Calculated properties

aqueous [Cu(OH)4]²⁻, square planar, doublet; ωB97M-V/SMD//B3LYP-D4 with no outer waters; Cu–hydroxido Wiberg BO 0.25